Computed values

compound, space group, system, theory, remark, result
Li7Sn2, #65, electrons as charge carriers, r²SCAN+SOC, "The undoped crystal's own electrons and holes change the coefficient by 10 μV/K or more up to 10²¹ per cm³ at 300 K, up to 10²¹ at 600 K and up to 10²¹ at 900 K, and the second set's often at heavier doping and lower temperature too. Those values hang on the overlap, and on giving electrons and holes the same relaxation time. r2SCAN can close a real gap. HSE06 gives these bands no gap", Seebeck coefficient at 600 K (doping 1e+18 per cm³) -10 μV/K; Seebeck coefficient at 600 K (doping 1e+19 per cm³) -10 μV/K; Seebeck coefficient at 600 K (doping 1e+20 per cm³) -10 μV/K; Seebeck coefficient at 600 K (doping 1e+21 per cm³) -7 μV/K
dysprosium orthoarsenate (DyAsO4), #141, electrons as charge carriers, r²SCAN+SOC, -, Seebeck coefficient at 600 K (doping 1e+18 per cm³) -484 μV/K; Seebeck coefficient at 600 K (doping 1e+19 per cm³) -289 μV/K; Seebeck coefficient at 600 K (doping 1e+20 per cm³) -118 μV/K
beta-barium metaphosphate, -, holes, r²SCAN+SOC, "The holes are so heavy that they may hop rather than move in bands, which the calculation assumes", Seebeck coefficient at 600 K (doping 1e+18 per cm³) 793 μV/K; Seebeck coefficient at 600 K (doping 1e+19 per cm³) 595 μV/K; Seebeck coefficient at 600 K (doping 1e+20 per cm³) 396 μV/K; Seebeck coefficient at 600 K (doping 1e+21 per cm³) 196 μV/K
delafossite AgRhO2, #166, holes, r²SCAN+SOC, "The undoped crystal's own electrons and holes change the coefficient by 10 μV/K or more up to 10¹⁸ per cm³ at 600 K and up to 10¹⁹ at 900 K, and the second set's often at heavier doping and lower temperature too. Those values, of which some even have their sign reversed, hang on the gap, and on giving electrons and holes the same relaxation time. r2SCAN usually makes a gap too narrow. HSE06 gives these bands a gap of 2.12 eV", Seebeck coefficient at 600 K (doping 1e+18 per cm³) 716 μV/K; Seebeck coefficient at 600 K (doping 1e+19 per cm³) 628 μV/K; Seebeck coefficient at 600 K (doping 1e+20 per cm³) 431 μV/K; Seebeck coefficient at 600 K (doping 1e+21 per cm³) 235 μV/K
Cd4ZnTe5, #160, electrons as charge carriers, HSE06+SOC, -, Seebeck coefficient at 600 K (doping 1e+18 per cm³) -301 μV/K; Seebeck coefficient at 600 K (doping 1e+19 per cm³) -130 μV/K; Seebeck coefficient at 600 K (doping 1e+20 per cm³) -37 μV/K
Y4N2SeS2, #12, holes, HSE06+SOC, -, Seebeck coefficient at 600 K (doping 1e+18 per cm³) 579 μV/K; Seebeck coefficient at 600 K (doping 1e+19 per cm³) 382 μV/K; Seebeck coefficient at 600 K (doping 1e+20 per cm³) 196 μV/K; Seebeck coefficient at 600 K (doping 1e+21 per cm³) 53 μV/K
beta′-arsenic(III) telluride, #11, holes, HSE, -, Seebeck coefficient at 600 K (doping 1e+18 per cm³) 566 μV/K; Seebeck coefficient at 600 K (doping 1e+19 per cm³) 420 μV/K; Seebeck coefficient at 600 K (doping 1e+20 per cm³) 233 μV/K; Seebeck coefficient at 600 K (doping 1e+21 per cm³) 95 μV/K
low-pressure magnesium boronitride, -, electrons as charge carriers, HSE06+SOC, -, Seebeck coefficient at 600 K (doping 1e+18 per cm³) -455 μV/K; Seebeck coefficient at 600 K (doping 1e+19 per cm³) -262 μV/K; Seebeck coefficient at 600 K (doping 1e+20 per cm³) -95 μV/K